First-principles data

Formula; System; Functional; Remark; Adsorption energy penalty vs. the clean surface (positive = weaker binding) [eV]
Mo(CH2CHCH2)Cp(CO)2 adsorbed on Mo(321) precovered with 1.8 CH2CHCH2 per nm²; 1.67 nm² surface supercell; rev-vdW-DF2; "this method missed its lab check on clean surfaces; the layer rearranges into a higher form than its reference, and a lower one may exist; an adsorbate's ring lies on the surface, and has nearly left its metal; an adsorbed state may be short-lived; the search may have missed a lower arrangement of the layer"; 0.47
Ru(CH2CHCHCH2)(PhEt) adsorbed on Ru(0001) precovered with 10.1 H per nm²; 1.59 nm² cell, PhEt: ethylbenzene; RPBE//rev-vdW-DF2; "the same calculation in rev-vdW-DF2 missed its lab check on clean surfaces; an adsorbate's ring lies on the surface, and has nearly left its metal; a bond is so stretched that an adsorbate may be little more than its pieces; the search may have missed a lower arrangement of the layer"; 0.76